Computed values

compound; case; functional; remark; specific resistance of one spin channel alone (spin up) [fΩ m²]; specific resistance of one spin channel alone (spin down) [fΩ m²]
hcp Ti (31-44) twin boundary; -; PBEsol + Landauer transport; "the same calculation in r2SCAN missed its lab check; its magnetic state is unsure"; 4.55; 4.55
Mn substituting for Ru at the Σ9 (221)[1-10] symmetric tilt grain boundary in CsCl-type RuAl; 3.75 solute atoms per nm²; LDA + Landauer transport; "the same calculation in r2SCAN missed its lab check on pure metals' clean boundaries; what a magnetic solute adds depends strongly on the functional; may not be converged"; 2.34; 2.45
Mo at the Σ5 (210)[001] symmetric tilt grain boundary in fcc Cu; substituting for Cu, 1.17 solute atoms per nm²; PBEsol + Landauer transport; "the same calculation in r2SCAN missed its lab check on pure metals' clean boundaries; what a magnetic solute adds depends strongly on the functional; the functionals differ on the solute's moment; may not be converged; its magnetic state is unsure"; 0.944; 0.944
Σ19 (331) twin boundary in B20 CoSi; -; r2SCAN + Landauer transport; "this method missed its lab check on pure metals' clean boundaries; sensitive to the cell, as the crystal has few channels; may not be converged"; 112; 120
Mn at the Σ9 (114)[1-10] symmetric tilt grain boundary in fcc Ir; substituting for Ir, 0.8 solute atoms per nm²; PBEsol + Landauer transport; "the same calculation in r2SCAN missed its lab check on pure metals' clean boundaries; a lower structure may exist; what a magnetic solute adds depends strongly on the functional; may not be converged"; 1.13; 1.15
Mo-Mo contact between bcc (001) faces with interfacial O at 45.3 at/nm²; from bottom to top, no twist between close-packed directions; r2SCAN + Landauer transport; "this method missed its lab check on sharp joins of pure metals; an idealized interface; a lower electronic state may exist; a lower structure may exist"; 39.4; 22.0